First-principles data

crystal	space group	case	theory	remark	work function Φ [eV]
Sn3S2Se3Te	-	As substituting for Se (site 2 of 3) in a sheet, 1 in 9	DFT-PBE	-	5.74
Nb	-	(110) film, about 12 Å thick, with Mn for the outermost Nb	DFT-PBE	-	3.54
HfSeTe	P3m1, No. 156	two-dimensional crystal, 4 ML	vdW-DF-C09	doubtful	4.97
AgCuAl3 (11-20) surface	P3m1, No. 156	film thickness 4.2 Å	DFT (LDA)	-	4.60
tungsten(IV) selenide (WSe2)	-	Nb-on-W substitution in a sheet, doped with 6.25% niobium	DFT (LDA)	-	5.46
zirconium(IV) telluride (ZrTe2)	P-3m1, No. 164	two-dimensional crystal, 3 ML	PW91	-	4.84
TaSi2	-	(0001) film, about 11 Å thick	DFT-PBE	-	4.19
NbWTe4	Cm, No. 8	two-dimensional crystal, 2 ML	r2SCAN+rVV10	-	5.10